First-principles data

We ran r2SCAN on the (110) face of orthorhombic YRuAl (Cmcm, no. 63) and found that its work function Φ is 2.91 eV.
We ran r2SCAN on the (118) face of tetragonal BaPd2As2 (I4/mmm, no. 139) and found that its work function Φ is 3.47 eV.
When the (121) face of tetragonal NbRh4 (I4/m, no. 87) is calculated with PBE, the work function Φ is 4.81 eV.
When the (310) face of tetragonal Yb2MgSi2 (P4/mbm, no. 127) is calculated with r2SCAN+rVV10, the work function Φ is 3.72 eV.
When the (0001) face of hexagonal CsPd3Pb5 (P6/mmm, no. 191) is calculated with r2SCAN+rVV10, the work function Φ is 1.99 eV.
We ran PBE on the (100) face of tetragonal LiTiO2 (I41/amd, no. 141) and found that its work function Φ is 2.20 eV.
When the (103) surface of BaAl2Sn2 (I4/mmm) is calculated with r2SCAN, the work function Φ is 3.80 eV.
We ran r2SCAN on the (110) face of cubic ThNiSb (F-43m, no. 216) (ISPIN = 1) and found that its work function Φ is 3.16 eV.
When the (001) face of tetragonal Sc2Ir (I4/mmm, no. 139) is calculated with PBE, the work function Φ is 3.69 eV.
When the (100) face of tetragonal AcPt2Si2 (I4/mmm, no. 139) is calculated with r2SCAN, the work function Φ is 4.03 eV.
We ran r2SCAN on the (001) face of tetragonal Hf2GaSb3 (P-4m2, no. 115) and found that its work function Φ is 4.80 eV.
When the (210) face of cubic PaHfTc2 (Fm-3m, no. 225) is calculated with r2SCAN+rVV10, the work function Φ is 3.61 eV.